Simulation summary

We ran PBEsol ΔSCF on r2SCAN+rVV10 geometries on a C atom (in C6H13O3V; bonded to 3 H and C; C-C 1.49 Å; one of 2 alike) of the adsorbed product of the step O-VO(OiPr)2* + H → O-VO(OiPr)(OCMe2)* + H2 (earlier: VO(OiPr)3 binds at O-H and loses OiPr as iPrOH) on α-cristobalite SiO2(101) with 4.9 Q³ silanols/nm² (at a coverage of 0.61/nm²) (remark: its lab check passed, but had no case like this; the product may have lower forms; less sure, as electrons probably drifted into a level that the hole pulls down) and found that its core-level C 1s binding energy (from the vacuum level of the adsorbate-free surface, calibrated to one measured line) is 290.67 eV.
We ran PBEsol ΔSCF on r2SCAN+rVV10 geometries on a C atom (bonded to N and 3 C) of intact adsorbed Ta(NtBu)(NMe2)3 on hydroxylated α-Al2O3(0001) termination with 15.3 μ-OH/nm² (at a coverage of 0.73/nm²) (remark: its lab check passed, but had no case like this) and found that its core-level C 1s binding energy (from the vacuum level of the adsorbate-free surface, calibrated to one measured line) is 290.03 eV.
We ran PBEsol ΔSCF on r2SCAN+rVV10 geometries on a C atom (bonded to 3 H and C) of intact adsorbed HNEtMe on hydroxylated monoclinic HfO2(-111) surface (2.3 terminal OH/nm², 2.3 bridging OH/nm²) (at a coverage of 0.76/nm²) (remark: its lab check passed, but had no case like this) and found that its core-level C 1s binding energy (from the vacuum level of the adsorbate-free surface, calibrated to one measured line) is 289.92 eV.
We ran HSE06 ΔSCF on r2SCAN+rVV10 geometries on a C atom (in C2H5Zn; bonded to 2 H, C and Zn) of reacted ZnEt2 (split into C2H6OZn (with OH from the slab, on O) and C2H5 (on Ge)) on Ge(100)-(2×1), with one OH and one H on each dimer, and every OH on the same side of the row (coverage 0.78 per nm²) (remark: its lab check passed, but had no case like this; other products may be lower) and found that its core-level C 1s binding energy (from the vacuum level of the adsorbate-free surface, calibrated to one measured line) is 288.36 eV.
When a C atom (in CHO2; bonded to H and 2 O) of reacted HCOOH (split into CHO2 (on Y) and H (on O)) on fluorinated bixbyite Y2O3(111) surface (3.1 bridging F/nm²) (at a coverage of 0.52/nm²) is calculated with HSE06 ΔSCF on r2SCAN+rVV10 geometries (remark: its lab check passed, but had no case like this; other products may be lower; less sure, as electrons probably drifted into a level that the hole pulls down), the core-level C 1s binding energy (from the vacuum level of the adsorbate-free surface, calibrated to one measured line) is 293.83 eV.
When a C atom (in C4H12NSi; bonded to 2 H, N and C; one of 2 alike) of reacted SiH2(NEt2)2 (split into C4H12NSi (on Si) and C4H10N (on Si)) on bare Si(100), with buckled dimers (p(2×2)) (coverage 0.42 per nm²) is calculated with PBEsol ΔSCF on r2SCAN+rVV10 geometries (remark: its lab check passed, but had no case like this; other products may be lower), the core-level C 1s binding energy (from the vacuum level of the adsorbate-free surface, calibrated to one measured line) is 291.08 eV.
We ran r2SCAN ΔSCF on r2SCAN+rVV10 geometries on a C atom (in C2H6InO; bonded to 3 H and C) of the adsorbed product of the step O-InEt2* + H2O → O-InEt(OH)* + C2H6 (earlier: InEt3 binds at O-H and loses Et as C2H6) on hydroxyl-terminated wurtzite ZnO(0001) with bridging OH at a surface density of 5.6 nm⁻² (at a coverage of 0.92/nm²) (remark: its lab check passed, but had no case like this; the slab has an unscreened polarization field; the slab's own field lowers the top's lines by roughly 0.2 eV against the substrate's; the product may have lower forms) and found that its core-level C 1s binding energy (from the vacuum level of the adsorbate-free surface, calibrated to one measured line) is 288.74 eV.
We ran HSE06 ΔSCF on r2SCAN+rVV10 geometries on a C atom (in C2H4; bonded to 2 H and C, and to Si of the surface) of reacted C2H4 (inserted into a surface Ge-Si bond) on Si0.5Ge0.5(100) with all dimers as OH–Si–Ge–H, alternating in orientation along the row (at a coverage of 0.82/nm²) (remark: one random arrangement of the alloy; other products may be lower) and found that its core-level C 1s binding energy (from the vacuum level of the adsorbate-free surface, calibrated to one measured line) is 288.47 eV.